Simulation summary

compound, space group, functional, remark, formation energy referenced to the R3c phases of InGaO3 and InAlO3 [meV/atom]
In2AlGaO6, R3, WC, doubtful: it includes the strain energy of another functional's geometry, 4.647